When missing O atom with F added, near the boundary of amorphous La₂O₃ on amorphous SiO₂ (0.3 Å into the a-SiO₂ from interface 1) is calculated with r2SCAN (remark: one site in one model; shallow levels aren't counted; includes a wider rearrangement of the stack; its depth differs with its charge), the stable charge state at the VBM of amorphous La₂O₃ is 1 e and the equilibrium charge state at E_F = E_C in a-La₂O₃ is -1 e.